DFT results

Calculations on SrMgSnZrO6 (I-4) with r2SCAN+rVV10 (remark: doubtful: it includes the strain energy of another functional's geometry) yield an E_mix (ref. Sr2SnZrO6 and Mg2SnZrO6, both I4/m) of -20.66 meV atom⁻¹.